With r2SCAN + T-matrix, we obtain for a substitutional zirconium impurity (Zr_Si) in c-Si (charge state 0, optimized geometry with off-center Zr) (remark: not checked against measurements) a lowest resonant phonon-scattering frequency (sharp or broad, from the scattering phase shifts) of 2.4 THz. With HISS, we obtain for a missing As atom near the Al2O3/In0.5Ga0.5As(001) interface, As-terminated on the In0.5Ga0.5As side (In0.5Ga0.5As side of interface 1 (upper As-terminated (001) face, against Al2O3), 6.8 Å deep, coordinated by 2 Ga + 2 In) (remark: one site in one model; a metastable level in HSE06; the same calculation in HSE06 missed its lab check) a transition level above valence band of In0.5Ga0.5As (+3/+2) of 0.20 eV. Calculations on the splitting of surface-bound HI into hydrogen and iodine adatoms on the (110) face of molybdenum already carrying 2.9 (CH3)3CN per square nanometer (A = 1.75 nm²) with optB88-vdW//rev-vdW-DF2 (remark: the same calculation in rev-vdW-DF2 missed its lab check on clean surfaces' barriers; the clean surface was searched harder than the layer; the saddle is mainly another motion than the bond's breaking; the clean surface's cell may differ in width; the clean surface's value is doubtful) yield an energy of the transition state less that on the clean surface, both relative to the gas of 0.33 eV. Calculations on a Ga atom (neighbours O at 1.84, 1.85, 1.90 and 1.92 Å; nearest metal Ga at 2.95 Å; 1.72 Å from the defect) at an O vacancy (charge +2; the missing O was bonded to 3 Ga; nearest metals Ga at 1.7 Å, Ga at 2.1 Å, Ga at 2.8 Å, Ga at 3.1 Å and Ga at 3.6 Å) in amorphous form of Ga2O3 with DFT (r2SCAN) (remark: such values missed their lab check; a learned potential made the glass; includes a lasting rearrangement of the glass) yield a quadrupole coupling C_Q of ⁷¹Ga of 17.5 MHz and a field-gradient asymmetry η of 0.71. Calculations on an O atom (bonded to 2 In and 1 Ga; to 3 In without the defect; 3.26 Å from the defect) at interstitial H (charge +1; as a hydroxyl; nearest metals Ga at 2.7 Å, Ga at 2.7 Å, In at 2.8 Å, In at 2.8 Å and In at 3.0 Å) in amorphous indium gallium zinc oxide with an atomic ratio of In:Ga:Zn = 4:1:1 with LAK on r2SCAN geometries (remark: such values missed their lab check; a learned potential made the glass; the sign means little, as η is near 1) yield a quadrupole coupling C_Q of ¹⁷O of 2.67 MHz. With PBEsol (partly with r2SCAN force constants) + T-matrix and Boltzmann transport, we obtain for a tin-for-arsenic substitution (Sn_As) in cubic GaAs (defect conc. 1E20/cm3, q = +1, 2 unpaired e⁻, excl. free-carrier scattering) (remark: the same calculation in r2SCAN missed its lab check on dopants that give free carriers; leaves out scattering by the defect's spin or reorientation; rough, as its electronic state depends on the k-points) a mean phonon-defect scattering rate from the mass change alone (0.5 THz) of 0.0055 ns⁻¹, a mean phonon-defect scattering rate from the mass change alone (1 THz) of 0.12 ns⁻¹, a mean phonon-defect scattering rate from the mass change alone (1.5 THz) of 1.5 ns⁻¹, a mean phonon-defect scattering rate from the mass change alone (2 THz) of 8.5 ns⁻¹, a mean phonon-defect scattering rate from the mass change alone (3 THz) of 4.9 ns⁻¹ and a mean phonon-defect scattering rate from the mass change alone (4 THz) of 3.4 ns⁻¹. With r2SCAN+rVV10, we obtain for the band of the torsion of OH bonded to Si (one mode per cell) at the reacting site after the step O-SiMe3* + SiH(NMe2)3 → O-SiH(NMe2)2* + SiMe3(NMe2) (earlier: SiMe3(NMe2) binds at O-H and loses NMe2 as HNMe2) on SiO2(101) (α-cristobalite, 4.9 single silanols/nm²) (simulation cell of 1.6 nm²) (remark: not checked against measurements; the product may have lower forms) an infrared intensity (per cell, field normal to the surface) of 1.4 km/mol. With hybrid DFT (HSE06), we obtain for the yttrium–tungsten complex (Y_Hf–W_Hf) in ordered Hf0.5Zr0.5O2 (space group Pc) (polar orthorhombic phase, Hf and Zr in alternate (001) planes, charge -1, spin 1, about C1 symmetry, nucleus: Y with 7 O at 2.16 to 2.35 Å, part of the defect, 3.51 Å from the atom with the most spin) (remark: hardly checked against measurements for such a metal; the isotropic part lacks core polarization) an isotropic ⁸⁹Y hyperfine coupling a of -1.96 MHz and an axial ⁸⁹Y hyperfine coupling b (A∥ = a + 2b) of -0.18 MHz. With DFT (PBEsol), we obtain for randomly distributed Br_Ir substitutional defects in Ir (space group Fm-3m) (concentration of 5.8 per 100 host sites) a typical distance from Br to the nearest Br of 3.22 Å, a typical distance from Br to the nearest Ir of 2.53 Å and a typical distance from Ir to the nearest Ir of 2.67 Å. Calculations on an O atom (bonded to 4 Zn; 3.21 Å from the defect) at an O vacancy holding one H (charge -1; as H on metal; the missing O was bonded to 3 In and 1 Zn; nearest metals In at 2.0 Å, In at 2.1 Å, Zn at 2.4 Å, Zn at 3.2 Å and Zn at 3.2 Å) in amorphous indium gallium zinc oxide with an atomic ratio of In:Ga:Zn = 2:1:3 with DFT (r2SCAN) (remark: not checked against measurements; a learned potential made the glass; it may ionize in a larger cell; metals trap two of the electrons, and in HSE06 such forms are almost never as stable as charge +1; includes a lasting rearrangement of the glass; without the cell's charged background, about 0.2 eV higher per unit of positive charge; with the core hole its sign may differ) yield an initial-state O 1s binding-energy shift (relative to its element's mean in the defect-free film) of 0.01 eV and an initial-state O 1s binding-energy shift (relative to the same atom without the defect) of 0.06 eV. Calculations on Pd_6 on clean ZrN(100) (unreacted adsorbed state) with r2SCAN+rVV10 (remark: this method missed its lab check; the flat form isn't level) yield an energy of the heaped or upright form less the flat-lying form of -0.04 eV. With r2SCAN ΔSCF, we obtain for an In atom (with a share of the trapped electrons; neighbours O at 2.17, 2.18, 2.30 and 2.35 Å; nearest metal In at 2.87 Å; 4.0 Å from the defect) at interstitial H (charge -1; as a hydroxyl; nearest metals Ga at 2.4 Å, Ga at 2.4 Å, In at 3.0 Å, In at 3.0 Å and Zn at 3.3 Å) in amorphous indium gallium zinc oxide with an atomic ratio of In:Ga:Zn = 3:1:1 (remark: not checked against measurements; a learned potential made the glass; metals trap two of the electrons, and in HSE06 such forms are almost never as stable as charge +1; includes a lasting rearrangement of the glass; without the cell's charged background, about 0.2 eV higher per unit of positive charge) a core-level In 3d binding-energy shift (relative to its element's mean in the defect-free film) of -0.09 eV. Calculations on the reaction Ni(Cp)* + H* → Ni* + CpH* on Al-terminated NiAl(100) with rev-vdW-DF2 (remark: this method missed its lab check; the saddle is only one stage's, and another may be higher; DFT didn't follow the whole path) yield an activation barrier from the separately adsorbed reactants of 1.42 eV. With DFT (r2SCAN), we obtain for F on O's site next to Si on Hf's site in HfO2 (space group Pca21) (charge +1, at a 3-fold site of O, C1 symmetry) a mean distance from Si to 3 O neighbours (for the defect's Si) of 1.630 Å, a bond length F-Hf (the shortest at the defect) of 2.072 Å and a net spin moment of 0 μB. Calculations on an iron-for-carbon substitution (Fe_C) in ZrC (space group Fm-3m) (chemical potentials bounded by the elemental phases or spontaneous vacancy formation, competing compounds not considered) with optB86b-vdW on r2SCAN geometries (remark: not checked against measurements) yield a solution energy (Zr-rich, Fe from bulk Fe) of 4.12 eV and a solution energy (C-rich, Fe from bulk Fe) of 5.30 eV. Calculations on H interstitial in amorphous In-W-Zn-O (In:W:Zn = 3:1:2) (mean of 3 sites each with 1 In neighbours, EF = E_CBM, ½H2 reference) with hybrid DFT (HSE06) (remark: a learned potential made the glass; not checked against measurements; single trapped electrons weren't searched, and may be lower in hybrids) yield a formation energy (charge -1, counting only the hydride at -1) of 0.04 eV. With DFT (PBEsol), we obtain for a barium-for-carbon substitution (Ba_C) in 4H-SiC (polytype 4H, C h-site, defect charge +2, spin 2S = 2) (remark: from a small supercell, whose images affect the defect strongly) a distance from Ba to Si (the 4 nearest Si) of 2.73 Å. With optB88-vdW on rev-vdW-DF2 geometries, we obtain for an ordered monolayer of the phosphonic acid C12H11O3P (R-PO(OH)2 → RPO3H* + H*, R = biphenyl-4-yl, H* on a surface anion) on unfunctionalized AlN(10-10) (remark: not checked against measurements; a small difference, which magnifies errors; at one density or more, protons moved, so the layer isn't quite the equation's product) a reaction energy per added molecule (on going from 2.59 to 3.24 per nm², negative if favourable) of -8.5 eV. With harmonic transition-state theory on optB88-vdW//rev-vdW-DF2, we obtain for the dissociation of adsorbed Ni(C2H4)Cl into adsorbed NiCl and C2H4 on the Al-terminated Ni2Al3(10-11) surface (remark: the same calculation in rev-vdW-DF2 missed its lab check on barriers; a bond is so stretched that an adsorbate may be little more than its pieces; the barrier may be too low, as DFT didn't follow the whole path) a log10 of the forward rate constant in s⁻¹ (200 °C) of 5.5, a log10 of the forward rate constant in s⁻¹ (300 °C) of 6.8 and a log10 of the forward rate constant in s⁻¹ (400 °C) of 7.7. Calculations on O3 on Rh(211) with 2.8 preadsorbed CH2CHCH2 per nm² (A = 1.07 nm²) with RPBE//rev-vdW-DF2 (remark: the same calculation in rev-vdW-DF2 missed its lab check on clean surfaces; an adsorbed state may be short-lived; it may split as it lands) yield an adsorption energy (negative if bound) of -1.63 eV and a change in adsorption energy from the clean surface (positive if weaker) of 0.74 eV. With ωB97M(2) with measured sublimation enthalpies, we obtain for the reaction Ru(EtCp)2(g) + 31/2 O2(g) → Ru(s) + 14 CO2(g) + 6 H2(g) + 3 H2O(g) (remark: the same calculation in ωB97M-V missed its lab check) a reaction enthalpy at 298 K of -64.06 eV. Calculations on one Kr atom in amorphous TiSi2O6 with transition-state theory on PBE0-D3(BJ) on r2SCAN+rVV10 geometries (remark: not checked against measurements; a learned potential made the glass; uncertain by an order of magnitude or more; a real film may be far more permeable) yield a log10 of the permeability in mol/(m s Pa) (dilute gas, 25 °C, median over 5 cells) of -49.1, a log10 of the permeability in mol/(m s Pa) (dilute gas, 200 °C, median over 5 cells) of -36.2, a log10 of the permeability in mol/(m s Pa) (dilute gas, 400 °C, median over 5 cells) of -29.7 and a log10 of the permeability in mol/(m s Pa) (dilute gas, 900 °C, median over 5 cells) of -23.1. With B3LYP-D4/C-PCM, we obtain for the second transition state in the aqueous cleavage of the Si-Si bond of SiH(OH)-Si on an edge of a ten-atom cage cut from silicon and capped with H, as on a (100) face (a cluster model of silicon) by HF2⁻ with NH4⁺ (3 further explicit waters, etchant at 1 mol/L, its parts already together, associative path; at this point: Si-Si breaks) a Si-Si distance (bond to the leaving group) of 3.615 Å and a magnitude of the imaginary frequency of 49 cm-1. Calculations on VSi2 (space group P6222) (C40 structure, in shear on (11-21) along [-12-1-3], other stresses relaxed) with DFT (PBEsol) (remark: the same calculation in r2SCAN missed its lab check) yield an ideal shear strength (first peak of the true stress) of 22.5 GPa. Calculations on tetragonal (P42/nmc) ZrO2 with Na on 6.25% of the cation sites and compensating vacancies on 4.69% of the O sites (stress-free, one quasi-random Zr30Na2O61 cell) with r2SCAN+rVV10 (remark: not checked against measurements) yield a mean optical permittivity of 4.91. With HSE06 on r2SCAN geometries, we obtain for an O atom (bonded to 2 Ga and 1 Zn; 3.37 Å from the defect) at an O vacancy (charge +2; the missing O was bonded to 4 Zn; nearest metals Zn at 1.8 Å, Zn at 2.1 Å, Zn at 2.4 Å, Zn at 2.5 Å and Ga at 3.0 Å) in amorphous gallium zinc oxide with an atomic Ga:Zn ratio of 1:1 (remark: such values missed their lab check; a learned potential made the glass) a quadrupole coupling C_Q of ¹⁷O of -5.03 MHz. With r2SCAN on r2SCAN+rVV10 geometries, we obtain for a surface Pt atom (bonded to 9 Pt, and to C of the adsorbate; 1.0 Å below the adsorbate-free surface's top heavy atom; one of 2 alike) beside the adsorbed product of the step Ru(dmbd)(CO)3 → Ru(dmbd)(CO)2* + CO* (dmbd = 2,3-dimethylbutadiene) on (2×2) phase of fcc-site O on Pt(111) at 1/4 ML coverage (adsorbate coverage of 0.94 per nm²) (remark: the program warned about the relaxation's electronic state; the product may have lower forms) a Bader charge of Pt (ground state) of 0.00 e, a Bader charge of Pt (with the core hole, counting its charge) of 0.08 e and a range of the initial-state Pt 4f7/2 shifts over the like atoms (highest less lowest) of 0.39 eV. Calculations on the reaction O-H* + AlCl3 → O-AlCl2* + HCl (first ligand exchange) on hydroxylated anatase TiO2(001), with 4.7 terminal OH per nm² (1.28 nm² cell) with transition-state theory on HSE06-D3(BJ)//r2SCAN+rVV10 (remark: r2SCAN+rVV10 missed its lab check on barriers) yield a log10 of the rate constant of crossing the barrier in s⁻¹ (from the adsorbed state, 100 °C) of 1.4, a log10 of the rate constant of crossing the barrier in s⁻¹ (from the adsorbed state, 200 °C) of 3.7, a log10 of the rate constant of crossing the barrier in s⁻¹ (from the adsorbed state, 300 °C) of 5.2 and a log10 of the rate constant of crossing the barrier in s⁻¹ (from the adsorbed state, 400 °C) of 6.3. With r2SCAN on HSE06 geometries, we obtain for the hydrogen–aluminum complex (H_i–Al_Zr) in monoclinic ZrO2 (charge -1, spin 1/2, about C1 symmetry, nucleus: Zr with 7 O at 2.03 to 2.31 Å, 3.92 Å from the atom with the most spin) (remark: hardly checked against measurements for such a metal; this charge is never the stable one; much of the isotropic part may be the PAW potential's error; the isotropic part is numerically unsure by about 3 MHz; the orbital term is left out, and may be large; the isotropic part lacks core polarization; in a test radical the isotropic part was over 25% off the all-electron value) an isotropic ⁹¹Zr hyperfine coupling a of 6.84 MHz. Calculations on the O atom (of those within 4 Å) whose 1s level changes most at an O vacancy (charge +2) in amorphous gallium zinc oxide with an atomic Ga:Zn ratio of 5:1 with LAK with a full core hole on r2SCAN geometries (remark: such values missed their lab check; a learned potential made the glass; some sites include a lasting rearrangement of the glass) yield an onset of the O K-edge absorption (where the cross-section reaches 0.25 Mb, with 1 eV broadening, calibrated to ZnO's measured peak, mean over the 5 sites where it's bonded to 3 Ga and 1 Zn) of 532.57 eV, a centroid of the O K-edge absorption (over 528 to 548 eV, with 1 eV broadening, calibrated to ZnO's measured peak, mean over 35 sites) of 538.61 eV, a centroid of the O K-edge absorption (over 528 to 548 eV, with 1 eV broadening, calibrated to ZnO's measured peak, lowest of 35 sites) of 538.19 eV, a centroid of the O K-edge absorption (over 528 to 548 eV, with 1 eV broadening, calibrated to ZnO's measured peak, highest of 35 sites) of 539.18 eV, a scatter (1σ) of the centroid of the O K-edge absorption (over 35 sites) of 0.26 eV and a centroid of the O K-edge absorption (over 528 to 548 eV, with 1 eV broadening, calibrated to ZnO's measured peak, mean over the 6 sites where it's bonded to 2 Ga and 1 Zn) of 538.57 eV. With rev-vdW-DF2, we obtain for the reaction Zr(CH3)2(Cp)* → Zr(CH3)(Cp)* + CH3* on Al-terminated D023-ZrAl3(110) (remark: this method missed its lab check) an activation barrier from the adsorbed reactant of 0.28 eV. With harmonic transition-state theory on r2SCAN+rVV10//rev-vdW-DF2, we obtain for the decomposition of SiH3Cl* into SiH2Cl* and H* over Si-terminated C54 TiSi2(111) with C6H6 preadsorbed at 1.7 × 10¹⁴ cm⁻² (A = 1.82 nm²) (remark: the same calculation in rev-vdW-DF2 missed its lab check on clean surfaces' barriers) a log10 of the backward rate constant in s⁻¹ (300 °C, per site at unit coverages) of 8.3 and a log10 of the reaction probability per collision from the gas (300 °C, if the layer doesn't block it) of 0.0.